Cd5SeS4 (Cmc21) by HSE06 hybrid DFT -> calculated smallest direct gap 2.07 eV, calculated fundamental gap including spin–orbit effects 2.03 eV